Computed values

* calcite-type manganese carbonate, ↑↓↑↓ spin stacking of (0001) planes: PBEsol+U maximum spin magnetic moment on a single atom 4.636 μ_B; vs lab value: MnCO3 (calcite, R-3c): ordered moment 5 μB (for Mn)
* monoclinic WMo3S12 (space group Pm, no. 6): rVV10 formation energy per atom -0.4 eV/atom
* CoFe (space group Cmmm), at 8 GPa: WC net magnetic moment μ 2.1 μB per atom; vs lab value: CoFe (Pm-3m) at ambient pressure: saturation moment per atom 2.5 μB (0 K)
* orthorhombic Ti2SiGe (space group Pmmm, no. 47): PBEsol unit-cell edge length a 3.628 Å, b-axis lattice constant 3.768 Å, cell length c 4.345 Å, D_calc 5.492 g/cm3, average nearest-neighbour interatomic distance 2.615 Å
* trigonal Sn2CSi (space group P3m1, no. 156), uniaxial strain ε = -1.2% along [0001]: r²SCAN DOS near E_F (about ±0.2 eV) 0.114 states/eV per atom
* hexagonal Hf2MoNbN4 (space group P-6m2, no. 187): PBEsol calculated energy gap 0.0 eV
* In2PbHfO4 (space group P-3m1): MACE-MPA-0 (machine-learned potential) G_Hill 14.56 GPa, E_Hill 37.57 GPa, c11 122.7 GPa, c12 40.31 GPa, c13 4.98 GPa, c33 21.92 GPa
* GaGeSbTe4 (space group I-4m2): PBEsol DOS near E_F (about ±0.2 eV) 0.480 states/eV per atom
* trigonal GeSi7C8 (space group P3m1, no. 156): PET-OMAD-S (machine-learned potential) mean atomic volume 11 A^3/atom
* Mn3Se2 (space group P4mm), +2.25% shear strain between [100] and [001]: MACE-MPA-0 (machine-learned potential) strain energy E_s 0.577 meV per atom, σ_shear 0.468 GPa
* Mo4S2SeTe5 (space group P3m1): rev-vdW-DF2 mean atomic volume 23 A^3/atom
* monoclinic lithium niobate (LiNbO3) (space group C2/m, no. 12), biaxial ε_∥ = +1%, (001) plane: PBE hole eff. mass (directional harmonic avg.) 1.579 m_0
* RbSb2 (space group Fd-3m): PET-OMAD-S (machine-learned potential) formation energy per atom -0.3 eV/atom
* monoclinic K6S2HCl (space group C2, no. 5): PBEsol (remark: doubtful) hole eff. mass (directional harmonic avg.) 5.200 m_0
* trigonal GaAlAsSb (space group P3m1, no. 156): PET-MAD-S 1.6 (machine-learned potential) (remark: without LO-TO splitting) top zone-centre optical mode 325 1/cm
* Mn2Co2N (space group Cmmm): PBE DOS near E_F (about ±0.2 eV) 0.707 states/eV per atom, maximum spin magnetic moment on a single atom 2.550 μ_B